## Bi2BAlO6 in No. 123
CHGNet 0.3.0 (machine-learned potential) results
remark: without LO-TO splitting
highest optical phonon frequency at Γ: 1017 cm-1

## Mg2STe in P3m1
PBEsol results
remark: without LO-TO splitting
highest optical phonon frequency at Γ: 343 cm-1

## ordered Mg0.5Zn0.5O in No. 65, +1.6% isotropic strain within the (001) plane
r2SCAN results
remark: without LO-TO splitting
highest optical phonon frequency at Γ: 602 cm-1

## B4P2AsSb in Pmm2, +1% uniaxial strain along [001]
GFN1-xTB (tight binding) results
remark: without LO-TO splitting
highest optical phonon frequency at Γ: 737 cm-1

## AgAuO in P4/mmm
PBEsol results
remark: without LO-TO splitting
highest optical phonon frequency at Γ: 451 cm-1

## RhMn3N in No. 221
LDA results
remark: without LO-TO splitting
highest optical phonon frequency at Γ: 620 cm-1

## ReSTe in P63mc
vdW-DF2 results
remark: doubtful: it relaxed to a cell whose proportions differ from the given one's by over 8%; without LO-TO splitting
highest optical phonon frequency at Γ: 317 cm-1

## InAlAsSb in Pmm2, +2.4% uniaxial strain along [001]
PBEsol results
remark: without LO-TO splitting
highest optical phonon frequency at Γ: 324 cm-1

## Pt2Fe5Cu in No. 65
MACE-MPA-0 (machine-learned potential) results
remark: without LO-TO splitting
highest optical phonon frequency at Γ: 229 cm-1

## NbTa2N3 in No. 155
r2SCAN results
remark: without LO-TO splitting
highest optical phonon frequency at Γ: 589 cm-1

## WTaCSi in No. 160
PET-OMat-S (machine-learned potential) results
remark: without LO-TO splitting
highest optical phonon frequency at Γ: 666 cm-1

## NbZrCN in No. 123, +3.6% isotropic strain within the (001) plane
PBEsol results
remark: without LO-TO splitting
highest optical phonon frequency at Γ: 639 cm-1

## W2AgLaO8 in No. 12
PBEsol results
remark: without LO-TO splitting
highest optical phonon frequency at Γ: 918 cm-1

## AlCu3 in No. 123, uniaxially strained by -3% along [001]
PET-OMat-S (machine-learned potential) results
remark: without LO-TO splitting
highest optical phonon frequency at Γ: 291 cm-1

## TiFeNiO5 in No. 38
PET-OMat-S (machine-learned potential) results
remark: without LO-TO splitting
highest optical phonon frequency at Γ: 744 cm-1

## MoAl2 in I4/mmm
PBEsol results
remark: without LO-TO splitting
highest optical phonon frequency at Γ: 320 cm-1